Simulation summary

formula; system; functional; remark; result
amorphous SiO2 surface with 4.1 OH groups per nm²; band of the O-H stretch of OH bonded to Si (2 modes per cell) at the reacting site before the step O-H* + SiCl4 → O-SiCl3* + HCl, 1.5 nm² cell; PBEsol; "not checked against measurements; one small patch, and a learned potential made the glass"; absolute IR intensity A per cell (E-field perpendicular to the surface) 67 km/mol
otherwise H-terminated Si(110); band of the Sb-H stretch of SbH2 bonded to Si (2 modes per cell) at the reacting site after the step SbH3(g) → SbH2* + H* (at two bonded surface atoms (bare Si and bare Si)), 1.3 nm² cell; rev-vdW-DF2; "not checked against measurements; the product may have lower forms"; absolute IR intensity A per cell (E-field perpendicular to the surface) 28 km/mol
hydroxylated α-Al2O3(0001), with 15.3 bridging OH per nm²; "band of the O-H stretch of OH bonded to two Al (mixed with the O-H stretch of weakly hydrogen-bonded OH bonded to two Al; one mode per cell) at the reacting site after the step O-H* + SiH2Cl2 → O-SiH2Cl* + HCl, 1.4 nm² cell"; r²SCAN+rVV10; "not checked against measurements; the product may have lower forms"; absolute IR intensity A per cell (E-field perpendicular to the surface) 0.2 km/mol
NH2/NH-terminated β-Si3N4(0001) (6.0 NH2 nm⁻², 6.0 NH nm⁻²); "band of the umbrella of CH3 bonded to N (mixed with the antisymmetric deformation of CH3 bonded to Si; 2 modes per cell) at the reacting site after the step N-H* + SiMe3(NMe2) → N-SiMe2(NMe2)* + CH4, 1.5 nm² cell"; PBEsol; "not checked against measurements; the product may have lower forms; rough, from few k-points"; per-cell infrared absorption intensity summed over x and y in the surface plane 3.1 km/mol
otherwise H-terminated Ge(110); band of the bend of GeH bonded to three Ge (4 modes per cell) at the reacting site after the step SiH4(g) → SiH3* + H* (at two bonded surface atoms (bare Ge and bare Ge)), 1.4 nm² cell; r²SCAN+rVV10; "not checked against measurements; this method's intensities are noisy on Si and Ge, and weak ones by twofold or more; the product may have lower forms"; absolute IR intensity A per cell (E-field perpendicular to the surface) 2.8 km/mol
amorphous HfO2 surface with 6.7 OH groups per nm²; "band of the torsion of OH bonded to Hf (mixed with the bend of OH bonded to two Hf; the higher in wavenumber of 2 such; one mode per cell), 1.2 nm² cell"; r²SCAN+rVV10; "not checked against measurements; one small patch, and a learned potential made the glass"; absolute IR intensity A per cell (E-field perpendicular to the surface) 56 km/mol